Calculated properties

At the r2SCAN+rVV10 level, Se_S in free-standing monolayer 2H-MoS$_2$ shows a most stable charge with Fermi level in mid gap of 0.00 e. At the rev-vdW-DF2 level, atomic N adlayer on Co/Si-terminated CoSi$_2$(110) (surface cell area 1.21 nm²) (remark: the surface itself rearranges; at best metastable in rev-vdW-DF2; may be far too high, as forms that rebuild the surface were set aside) shows a work function (10.7 per nm²) of 5.26 eV and a mean Bader charge per adsorbate (10.7 per nm²) of -2.01 e. According to r2SCAN+rVV10, octafluorocyclobutane adsorbed on bare rutile SnO2(110) (coverage 0.78 × 10¹⁴ cm⁻², molecular state) has a deformation energy of the surface of 0.02 eV, a deformation energy of the adsorbate of 0.05 eV, an interaction energy of the deformed adsorbate and surface of -0.77 eV and a nonlocal dispersion term of the adsorption energy of -0.39 eV. According to transition-state theory on PBEsol, a single Cu adatom on Pd(111) (remark: the same calculation in r2SCAN+rVV10 missed its lab check on barriers) has a rate per path of hopping in the easiest direction (25 °C) of 1.5e+10 s⁻¹ and a rate per path of hopping in the easiest direction (100 °C) of 4e+10 s⁻¹. At the r2SCAN on HSE06 geometries level, Va$_{Si}$-Va$_{C}$ in 4H-SiC (P6$_3$mc, hexagonal) (4H polytype, charge -1, spin 1/2, on the quasi-cubic site of C and the quasi-cubic site of Si, about Cs symmetry, nucleus: Si with 4 C at 1.81 to 1.91 Å, 3.67 Å from the atom with the most spin, mean of 2 alike) shows a net spin on the atom (in its Voronoi cell) of 0.001 electrons. At the rev-vdW-DF2//r2SCAN+rVV10 level, the reaction [C5H14NSi]* + Ta(NMe2)5 → NMe2* + [C5H14NSi]Ta(NMe2)4* (Ta(NMe2)5 = pentakis(dimethylamido)tantalum) at a full inhibitor layer of (dimethylamino)trimethylsilane (bound by SiMe3(NMe2) → SiC5H14N* + ½ H2; 1.9 per nm²) on bare Ru(0001) (1.57 nm² cell) (remark: not checked against measurements; from a constrained structure, not a true saddle) shows a transition-state energy (relative to the separated reactants) of 2.89 eV and an activation barrier (from the adsorbed state) of 3.43 eV. According to (RPA+rSE)@PBEsol//r2SCAN+rVV10, the reaction OH(surface) + HCl(g) → Cl(surface) + H2O(g) on hydroxylated α-Al$_2$O$_3$(0001) with 15.3 bridge-bonded OH per nm², in which 10.2 OH per nm² have been substituted by Cl (1.37 nm² surface cell) (remark: not checked against measurements; a rebuilt layer, which a real surface needn't reach) has a mean reaction energy (from zero up to this coverage) of 0.49 eV. At the rev-vdW-DF2 on r2SCAN+rVV10 geometries level, one H2 molecule in amorphous GeS$_2$ network (most favorable site in one cell, center to nearest glass atom 3.29 Å before insertion, shortest contact after insertion 3.15 Å for H–S) (remark: not checked against measurements; a learned potential made the glass) shows a solution energy (from the free gas, negative if bound) of -0.13 eV.